Computed values

Formula & Symmetry & Case & Method & Remark & Result \\
\hline
La1 Li3 P2 & No. 164 & - & DFT-r2SCAN & - & density 3.43 g/cm³; energy above competing phases -17 meV/atom; cohesive energy 3.73 eV/atom \\
Mg8 N6 Zn1 & No. 193 & tin at the nitrogen position (Sn_N) & r2SCAN, against HSE06's band edges & - & defect's donor level, below the conduction-band bottom 0.89 eV; defect's acceptor level, above the valence-band top 1.71 eV; defect's deepest level, from the nearer band edge 0.89 eV \\
Nb1 S6 Ta2 & No. 63 & - & DFT-r2SCAN & - & magnetic moment 0.0 μB/atom \\
Ga3 O7 Sr1 Y1 & No. 35 & - & DFT-r2SCAN & - & density 5.01 g/cm³; energy above competing phases 30 meV/atom; cohesive energy 5.53 eV/atom \\
Mo2 Ti2 V1(112̄0) & No. 166 & - & the study of adsorption in HSE06+D4 (starting from r2SCAN's structures) & - & adsorption energy of H by HSE06+D4 -1.27 eV; adsorption energy of N by HSE06+D4 -2.65 eV; adsorption energy of H less that of N by HSE06+D4 1.37 eV \\
O6 Sn2 Ti1 & No. 136 & - & a search for hops corrected in HSE06 (with a learned potential, which alone relaxed some or all structures) & here with no correction for the supercell's size & migration barrier for O by vacancies along the easiest path, by HSE06 1.36 eV \\
Ag2 Cd1 S1 Se3 Si1 & No. 8 & zinc at the silicon position (Zn_Si) & r2SCAN+rVV10, against HSE06's band edges & - & defect's deepest level, from the nearer band edge 0.45 eV \\
rhombohedral BiAlO₃ & - & oxygen vacancy (V_O) & r2SCAN, against HSE06's band edges & - & O vacancy's donor level below the conduction-band bottom 1.07 eV; defect's deepest level, from the nearer band edge 1.07 eV; defect's acceptor level, above the valence-band top 3.95 eV \\